Formula	System	Theory	Remark	Result
Mo(C$_6$H$_6$)(CO)$_2$⁻ formation through loss of neutral CO in DEA to gaseous Mo(C$_6$H$_6$)(CO)$_3$	-	r2SCAN-D4//ωB97X-D3(BJ)	not checked against measurements	thermodynamic threshold (T = 0 K) 1.09 eV
aqueous species C$_5$H$_9$NO$_2$	singlet, protonated at amine N; ligand, in any protonation state: L-prolinate	ωB97M-V/SMD//B3LYP-D4 with 12 explicit outer waters	-	avg. total IAO charge on outer H₂O -0.17 e
a (100) superlattice of rutile TiO2 and HfO2	2 and 1 cation planes in turn, stress-free, space group Pnn2	r2SCAN+rVV10	not checked against measurements; the rutile cell can't hold a distortion that may lower it	theoretical band gap E$_g$ 2.59 eV
Si(100)-(2×1) slab fully H-capped at the dimers, one H per dimer atom	etch step H2O2(g) → H2O (near the surface, with no covalent bond to it) + O (on its neighbour Si and a further Si), with the surface's Si-Si parted (the first reaction of H2O2 near the Si-Si back bond of (*Ge)(*Si)(*SiH)SiH; Ge in place of one of the site's Si neighbours), 1.18 nm² slab cell	rev-vdW-DF2//r2SCAN+rVV10	r2SCAN+rVV10 missed its lab check on barriers; another bond may react more easily	ΔE‡ relative to the adsorbed state 0.59 eV; TS energy relative to separated reactants 0.33 eV; reverse barrier 4.97 eV; effective barrier, defined as the largest rise from any state to a later state 0.59 eV
Ni(CH3N(CH2)CH2CH(CH3)O) adsorbed on Ni-terminated δ-Ni2Si(100) (axes b < a < c)	-	rev-vdW-DF2	-	longest intra-adsorbate C-N bond length 1.48 Å; longest C-C bond length in the adsorbate 1.53 Å; internal C-O bond length of the adsorbate 1.43 Å
the gas-phase reaction BMe2(NCO) → BMe2 + NCO	-	CCSD(T)//PBE0-D3(BJ)	not checked against measurements	bond dissociation energy at 298 K (as an enthalpy) 565.4 kJ mol⁻¹
perovskite SrTiO3 with 4 Ca for Sr in 8 formula units	one quasi-random cell, (110) film at -2% biaxial strain, space group Pm	PBEsol	not checked against measurements; for one orientation of the dopants	mean of the two in-plane principal stresses (tension taken as positive) -6.6 GPa
vacuum-separated ZrO$_2$ (110) slab containing 8 cation planes and constructed from the tetragonal structure (space group P42/nmc)	indices based on a 3.6 × 3.6 × 5.2 Å unit cell, F substituted for 2 O per 26 Å² on each face, 2 F per O removed	r2SCAN+rVV10	not checked against measurements; it may have no barrier to the lower form; only metastable	mean Bader charge of the cations in cation layer 1, counted inward from the surface and averaged over the two faces 2.78 e; mean Bader charge of the cations in cation layer 2, counted inward from the surface and averaged over the two faces 2.68 e; mean Bader charge of the cations in cation layer 3, counted inward from the surface and averaged over the two faces 2.68 e; mean Bader charge of the cations in cation layer 4, counted inward from the surface and averaged over the two faces 2.69 e